Q: What does HSE06 hybrid DFT give for a substitutional Mn atom in Si-I (in its lowest form at each charge) (remark: it may have changed its form)?
A: The thermodynamic transition level (-1/-2) relative to the valence band maximum, uniaxial stress along [110] giving -1% strain, energetically preferred orientation is 0.992 eV.

Task: estimate the HSE06 hybrid DFT result for a substitutional Co atom in α-Ge (in its lowest form at each charge) (remark: it may have changed its form).
Answer: thermodynamic transition level (0/-1) relative to the valence band maximum, uniaxial stress along [110] giving -1% strain, energetically preferred orientation 0.015 eV

Task: estimate the HSE06 hybrid DFT result for an As vacancy in cubic AlAs (in its lowest form at each charge) (remark: it may have changed its form; not checked against measurements).
Answer: thermodynamic transition level (+3/+1) relative to the valence band maximum, uniaxial stress along [110] giving -1% strain, energetically preferred orientation 0.232 eV

Q: What does HSE06 hybrid DFT give for a substitutional B impurity at the As site in cubic GaAs (in its lowest form at each charge) (remark: it may have changed its form)?
A: The thermodynamic transition level (0/-2) relative to the valence band maximum, uniaxial stress along [110] giving -1% strain, energetically preferred orientation is 0.090 eV.